When YCuRh2C (space group P4/mmm) is calculated with LDA, the computed E_gap is 0.00 eV.

We ran evGW0@r²SCAN on Na4AgI5 (space group Immm) and found that its computed E_gap is 4.34 eV.

When chalcopyrite zinc germanium phosphide ([100], [001] shear strain component = +2.25%) is calculated with HSE06, the computed E_gap is 1.81 eV. When unstrained ZnGeP2 (chalcopyrite, I-42d) is measured, the band gap is 2.1 eV.

We ran HSE06 on SrZn2GaSi (space group I4mm) (uniaxially strained by +2.4% along [100]) and found that its computed E_gap is 0.00 eV.

When Zr2PdSb3 (space group P-4m2) is calculated with HSE06, the computed E_gap is 0.00 eV.

We ran GAM on HfCo2B2 (space group I4/mmm) and found that its computed E_gap is 0.00 eV.

When NbPtAg4 (space group F-43m) is calculated with HSE06, the computed E_gap is 0.00 eV.

We ran M06-SX on Ag3NbS2Se2 (space group Cmm2) and found that its computed E_gap is 2.64 eV.

We ran HSE03 on ordered Cs0.5Rb1.5S (space group P-4m2) (fixed CsRb3Se2 cell) and found that its computed E_gap is 2.36 eV.

When LaAu2Sn2 (space group I4/mmm) is calculated with MS2, the computed E_gap is 0.00 eV.

We ran LDA on LaPtI (space group P-3m1) ((0001) in-plane biaxial strain of +0.75%) and found that its computed E_gap is 1.03 eV.

When NaRhSe2 (space group R-3m) is calculated with HSE06, the computed E_gap is 1.64 eV.

When Mg3Hg2ZnS6 (space group P3m1) is calculated with HSE06, the computed E_gap is 1.63 eV.

When Pt3P2 (space group P-4m2) is calculated with HSE06, the computed E_gap is 0.00 eV.

We ran HISS on PbZnSe2 (space group Cm) and found that its computed E_gap is 1.30 eV.

We ran PBEsol on CrB-type YGe (space group Cmcm) (-3.6% uniaxial strain along [100]) and found that its computed E_gap is 0.00 eV. Experiment gives unstrained YGe (Cmcm) a band gap of 0 eV (metallic, no gap).